{"formula": "Zr8Pt2CuNi", "sg": "I4/mmm", "xc": "MACE-MPA-0 (machine-learned potential)", "bulk modulus [GPa]": 148}
{"formula": "ZrTi2S3H3Br3", "sg": "Cm", "xc": "PET-OMat-S+D3(BJ) (machine-learned potential)", "bulk modulus [GPa]": 54}
{"formula": "ordered In0.25Ga0.75P0.5Sb0.5", "sg": "P-4m2", "xc": "r2SCAN meta-GGA", "bulk modulus [GPa]": 64}
{"formula": "TaRh2Zn", "sg": "I4/mmm", "xc": "DFT (PBEsol)", "bulk modulus [GPa]": 242}
{"formula": "Nb2O5", "sg": "C2/m", "xc": "DFT (PBEsol)", "remark": "doubtful: a label or description may not fit the structure that was computed", "bulk modulus [GPa]": 62}
{"formula": "MgNbCu4", "sg": "F-43m", "xc": "optPBE-vdW", "bulk modulus [GPa]": 123}
{"formula": "YIn2Al", "sg": "P4/mmm", "xc": "vdW-DF2", "bulk modulus [GPa]": 44}
{"formula": "Ti4CuAgAl6", "sg": "C2/m", "xc": "HSE06 hybrid DFT", "bulk modulus [GPa]": 119}
{"formula": "SiPtO4", "sg": "P2/m", "xc": "DFT (PBEsol)", "bulk modulus [GPa]": 271}
{"formula": "AgCuTl2Se4", "sg": "I-42m", "xc": "DFT (PBEsol)", "bulk modulus [GPa]": 53}
{"formula": "NbW4VC6", "sg": "P-6m2", "xc": "DFT (PBEsol)", "bulk modulus [GPa]": 364}
{"formula": "Sr2Ag", "sg": "Pnnm", "xc": "DFT (PBEsol)", "bulk modulus [GPa]": 19}
{"formula": "La4BiSbO4", "sg": "Cmmm", "xc": "HSE06 hybrid DFT", "bulk modulus [GPa]": 66}
{"formula": "LuAuO", "sg": "P4/nmm", "xc": "SevenNet-l3i5+D3(BJ) (machine-learned potential)", "bulk modulus [GPa]": 100}
{"formula": "MnCoPtAl", "sg": "F-43m", "xc": "MACE-MPA-0 (machine-learned potential)", "bulk modulus [GPa]": 189}
{"formula": "CsTlO2", "sg": "R-3m", "xc": "DFT (PBEsol)", "bulk modulus [GPa]": 79}
{"formula": "LaCuPt2Zn2", "sg": "Cccm", "xc": "DFT (PBEsol)", "bulk modulus [GPa]": 141}
{"formula": "Ag3In2GaTe6", "sg": "C2", "xc": "SevenNet-0 (machine-learned potential)", "bulk modulus [GPa]": 35}
{"formula": "CsNaS", "sg": "P-6m2", "xc": "vdW-DF3-opt1", "bulk modulus [GPa]": 22}
{"formula": "BaTlS6I", "sg": "P-6m2", "xc": "HSE06 hybrid DFT", "bulk modulus [GPa]": 13}
{"formula": "Ge4SnC3", "sg": "P3m1", "xc": "MACE-MPA-0 (machine-learned potential)", "bulk modulus [GPa]": 74}
{"formula": "TaCuGa2", "sg": "P4/mmm", "xc": "DFT (PBEsol)", "bulk modulus [GPa]": 161}
{"formula": "Lu2PbI2", "sg": "R-3m", "xc": "rVV10", "bulk modulus [GPa]": 26}
{"formula": "Ba4MnZn3Ge4", "sg": "I-42m", "xc": "DFT (PBEsol)", "bulk modulus [GPa]": 32}